Q: What does r²SCAN+rVV10 give for ZrTi2NiSi4 (Pm) (remark: doubtful: the average over energy may be far from the value at the Fermi level itself, and can even change the other way)?
A: The density of states within about 0.4 eV of the Fermi energy is 0.540 states/eV per atom.

Task: estimate the LAK result for Ta$_6$RhNi (Pm$\bar{3}$, cubic).
Answer: calculated band gap 0.00 eV

Task: estimate the r²SCAN+rVV10 result for Sr substituting for Cs in Cs2KNiF6 (Fm-3m) (1 in 8) (remark: doubtful).
Answer: ΔE$_{sub}$ -4.35 eV

Q: What does BEEF-vdW give for the (110) CaMgLa$_2$ surface (P4mm, tetragonal) (13.0 Å film)?
A: The work function Φ is 3.05 eV.

Task: estimate the BEEF-vdW result for CoNiV$_4$Se$_8$ (P$\bar{1}$, triclinic) (remark: doubtful: it includes the strain energy of another functional's geometry).
Answer: heat of formation -0.53 eV/atom

Q: What does r²SCAN-L give for a substitutional Mo impurity at the vanadium site in Mg$_3$VO$_4$ (Pm$\bar{3}$m, cubic) (1 in 4)?
A: The calculated energy gap between occupied and unoccupied states is 0.000 eV.

Q: What does MS-B86bl give for a substitutional Ga impurity at the Au site in Ba$_3$Au$_2$In$_7$ (R$\bar{3}$m, rhombohedral) (25% Ga)?
A: The density of states within about 0.4 eV of the Fermi energy is 0.446 states/eV per atom.

Task: estimate the r²SCAN+D3(BJ)-ATM result for a neutral vacancy on the O sublattice (site 2 of 8) in Mg$_3$In$_2$SnO$_8$ (Cm, monoclinic) (28-atom cell, from the pure elements).
Answer: formation energy E$_f$ 4.90 eV